Calculated properties

Task: estimate the DFT (r2SCAN) result for the boron-gold pair (B_Si–Au_Si) in Si (net spin moment: 1 μB for charge +1, 2 μB for charge 0) (remark: the spin is unsure; other motions may carry the capture; the carrier changes its orbital on the way; such barriers missed their lab check, and real ones can be far lower).
Answer: Marcus capture barrier (hole capture at charge 0) 0.08 eV

Task: estimate the DD-r2SCAN result for the vacancy-copper pair (V_Zn–Cu_Zn) in ZnO (zinc oxide) (net spin moment: 3 μB for charge 0, 2 μB for charge -1) (remark: a lower electronic state was found; the carrier changes its orbital on the way; such barriers missed their lab check, and real ones can be far lower).
Answer: Marcus capture barrier (electron capture at charge 0) 0.41 eV and Marcus capture barrier (hole capture at charge -1) 0.05 eV